First-principles data

crystal & symmetry & method & ideal polarisation reversal field [MV/cm] \\
\hline
ScGaO3 & Pna2_1 & a switching path (energies and Berry phases in r2SCAN+rVV10) & 288.1 \\
BiScO3 & R3c & a switching path (energies and Berry phases in r2SCAN) & 13.8 \\